Simulation summary

With PBEsol on HSE06 geometries, we obtain for scandium replacing zirconium neighboring tantalum replacing zirconium in monoclinic ZrO2 [P21/c, monoclinic] (charge +1, spin 1/2, about C1 symmetry, nucleus: O with 1 Sc at 2.14 Å and 2 Zr at 2.20 to 2.26 Å, with the most spin) an isotropic ¹⁷O HFCC of -17.7 MHz, a ¹⁷O dipolar hyperfine coupling T (A∥ = a_iso + 2T) of -75.2 MHz, a ¹⁷O CQ of -8.35 MHz and an atomic spin population (Voronoi partitioning) of 0.521 electrons.
Calculations on gallium replacing aluminum neighboring nitrogen replacing oxygen in α-Al2O3 [R-3c, rhombohedral] (charge 0, spin 1/2, about C1 symmetry, nucleus: O with 4 Al at 1.87 to 2.02 Å, 2.66 Å from the atom with the most spin) with DD-PBE0 on HSE06 geometries yield an isotropic ¹⁷O HFCC of -16.4 MHz, a ¹⁷O dipolar hyperfine coupling T (A∥ = a_iso + 2T) of -7.06 MHz, a ¹⁷O CQ of 2.41 MHz and an atomic spin population (Voronoi partitioning) of 0.040 electrons.
Calculations on tungsten replacing hafnium in HfZrO4 [Pc, monoclinic] (polar orthorhombic phase, Hf and Zr in alternate (001) planes, charge +1, spin 1/2, about C1 symmetry, nucleus: O with 1 W at 2.03 Å, 1 Hf at 2.09 Å and 1 Zr at 2.20 Å, 2.03 Å from the atom with the most spin) with DD-PBE0 on HSE06 geometries yield an isotropic ¹⁷O HFCC of 1.21 MHz, a ¹⁷O dipolar hyperfine coupling T (A∥ = a_iso + 2T) of -3.70 MHz, a ¹⁷O CQ of 3.02 MHz and an atomic spin population (Voronoi partitioning) of 0.025 electrons.
With r²SCAN on HSE06 geometries, we obtain for titanium replacing indium neighboring the oxygen self-interstitial in bixbyite In2O3 [Ia-3, cubic] (charge +2, spin 1/2, on the In site with 6 O at a mean 2.19 Å, about C1 symmetry, nucleus: O with 1 Ti at 1.92 Å and 3 In at 2.23 to 2.36 Å, 2.46 Å from the atom with the most spin) (remark: in a test radical the isotropic part was over 25% off the all-electron value) an isotropic ¹⁷O HFCC of -3.44 MHz and a ¹⁷O dipolar hyperfine coupling T (A∥ = a_iso + 2T) of -7.23 MHz.
With r²SCAN on HSE06 geometries, we obtain for fluorine replacing oxygen neighboring a hafnium vacancy in HfSiO4 [I41/amd, tetragonal] (charge 0, spin 1/2, about C1 symmetry, nucleus: O with 1 Si at 1.61 Å and 2 Hf at 2.13 to 2.27 Å, 2.73 Å from the atom with the most spin) (remark: this charge is never the stable one; in a test radical the isotropic part was over 25% off the all-electron value) an isotropic ¹⁷O HFCC of -3.08 MHz and a ¹⁷O dipolar hyperfine coupling T (A∥ = a_iso + 2T) of -6.25 MHz.
Calculations on nickel replacing yttrium in cubic Y2O3 (charge -2, spin 1/2, on the Y site with 6 O at a mean 2.28 Å, about C1 symmetry, nucleus: O with 4 Y at 2.25 to 2.31 Å, 3.64 Å from the atom with the most spin) with PBEsol on HSE06 geometries yield an isotropic ¹⁷O HFCC of 1.29 MHz, a ¹⁷O dipolar hyperfine coupling T (A∥ = a_iso + 2T) of 0.19 MHz, a ¹⁷O CQ of -0.75 MHz and an atomic spin population (Voronoi partitioning) of -0.005 electrons.
With PBEsol on HSE06 geometries, we obtain for barium replacing hafnium neighboring tantalum replacing hafnium in m-HfO2 (charge -2, spin 1/2, about C1 symmetry, nucleus: O with 1 Hf at 1.99 Å, 1 Ta at 1.99 Å and 1 Ba at 2.55 Å, 1.99 Å from the atom with the most spin) an isotropic ¹⁷O HFCC of 5.42 MHz, a ¹⁷O dipolar hyperfine coupling T (A∥ = a_iso + 2T) of -2.96 MHz, a ¹⁷O CQ of -1.82 MHz and an atomic spin population (Voronoi partitioning) of 0.040 electrons.
Calculations on zirconium replacing silicon neighboring interstitial copper in quartz (SiO2) [P3221, trigonal] (charge +2, spin 1/2, about C1 symmetry, nucleus: O with 1 Si at 1.66 Å, 1 Cu at 1.88 Å and 1 Zr at 2.06 Å, 1.88 Å from the atom with the most spin) with PBEsol on HSE06 geometries yield an isotropic ¹⁷O HFCC of -24.5 MHz, a ¹⁷O dipolar hyperfine coupling T (A∥ = a_iso + 2T) of -16.8 MHz, a ¹⁷O CQ of 4.52 MHz and an atomic spin population (Voronoi partitioning) of 0.098 electrons.
With HSE06, we obtain for Pd on Ga's site in beta-Ga2O3 [C2/m] (charge 0, spin 1/2, on the Ga site with 6 O at a mean 2.00 Å, about C1 symmetry, nucleus: O with 3 Ga at 1.85 to 2.02 Å and 1 Pd at 2.23 Å, 2.23 Å from the atom with the most spin) an isotropic ¹⁷O HFCC of -73.5 MHz, a ¹⁷O dipolar hyperfine coupling T (A∥ = a_iso + 2T) of -20.1 MHz, a ¹⁷O CQ of -2.49 MHz, an electric field gradient asymmetry parameter of 0.48, an atomic spin population (Voronoi partitioning) of 0.119 electrons and an integrated s spin density inside the atomic PAW sphere of 0.009 electrons.
Calculations on titanium replacing magnesium in rocksalt MgO (charge +1, spin 1/2, about D4h symmetry, nucleus: O with 1 Ti at 2.01 Å and 5 Mg at 2.14 to 2.21 Å, 2.01 Å from the atom with the most spin, mean of 2 alike) with DD-PBE0 on HSE06 geometries yield an isotropic ¹⁷O HFCC of 2.47 MHz, a ¹⁷O dipolar hyperfine coupling T (A∥ = a_iso + 2T) of -0.36 MHz, a ¹⁷O CQ of -0.18 MHz and an atomic spin population (Voronoi partitioning) of -0.006 electrons.
With DD-PBE0 on HSE06 geometries, we obtain for fluorine replacing oxygen neighboring yttrium replacing germanium in α-quartz GeO2 (charge -1, spin 1/2, about C1 symmetry, nucleus: O with 2 Ge at 1.74 to 1.77 Å, 1.77 Å from the atom with the most spin) (remark: this charge is never the stable one) an isotropic ¹⁷O HFCC of -33.2 MHz, a ¹⁷O dipolar hyperfine coupling T (A∥ = a_iso + 2T) of -10.9 MHz, a ¹⁷O CQ of -7.46 MHz and an atomic spin population (Voronoi partitioning) of 0.061 electrons.
With PBEsol on HSE06 geometries, we obtain for an oxygen vacancy neighboring interstitial hydrogen in ZrSiO4 [I41/amd, tetragonal] (charge -2, spin 1/2, about C1 symmetry, nucleus: O with 1 Si at 1.62 Å and 2 Zr at 2.19 to 2.21 Å, 3.71 Å from the atom with the most spin) an isotropic ¹⁷O HFCC of -5.28 MHz, a ¹⁷O dipolar hyperfine coupling T (A∥ = a_iso + 2T) of -2.07 MHz, a ¹⁷O CQ of -2.51 MHz and an atomic spin population (Voronoi partitioning) of 0.036 electrons.